Relaxed structures from a DFT study of a free-standing 1.95 nm thick (100) film of TiSi (Pnma); 24 atomic layers, both faces Ti-terminated and cut 0.86 Å above the next Si layer

They can include metastable forms, forms that only their symmetry keeps from distorting, and reference structures, such as a clean host or a free molecule. Many lattices were held, and may come from another functional.

A film (12 Si and 12 Ti atoms), relaxed in PBEsol:
24
Lattice="3.633 0 0 0 4.9922 0 0 0 33.6" pbc="T T F"
Ti 2.725 4.422 7.959
Si 2.725 1.863 8.277
Si 0.908 3.176 9.05
Ti 0.908 0.611 9.873
Ti 2.725 3.134 10.844
Si 2.725 0.711 11.676
Si 0.908 4.261 12.257
Ti 0.908 1.848 13.097
Ti 2.725 4.333 14.067
Si 2.725 1.755 14.9
Si 0.908 3.209 15.478
Ti 0.908 0.63 16.318
Ti 2.725 3.126 17.282
Si 2.725 0.712 18.122
Si 0.908 4.252 18.7
Ti 0.908 1.837 19.533
Ti 2.725 4.344 20.503
Si 2.725 1.765 21.343
Si 0.908 3.207 21.924
Ti 0.908 0.638 22.756
Ti 2.725 3.107 23.727
Si 2.725 0.68 24.55
Si 0.908 4.36 25.323
Ti 0.908 1.926 25.641

A film (12 Si and 12 Ti atoms), relaxed in r2SCAN:
24
Lattice="3.633 0 0 0 4.9922 0 0 0 33.6" pbc="T T F"
Ti 2.725 4.422 7.856
Si 2.725 1.862 8.178
Si 0.908 3.165 8.953
Ti 0.908 0.604 9.795
Ti 2.725 3.135 10.768
Si 2.725 0.708 11.619
Si 0.908 4.268 12.201
Ti 0.908 1.853 13.058
Ti 2.725 4.34 14.034
Si 2.725 1.765 14.881
Si 0.908 3.205 15.462
Ti 0.908 0.628 16.315
Ti 2.725 3.124 17.285
Si 2.725 0.709 18.138
Si 0.908 4.261 18.719
Ti 0.908 1.844 19.566
Ti 2.725 4.349 20.542
Si 2.725 1.771 21.399
Si 0.908 3.204 21.981
Ti 0.908 0.639 22.832
Ti 2.725 3.1 23.805
Si 2.725 0.668 24.647
Si 0.908 4.359 25.422
Ti 0.908 1.926 25.744
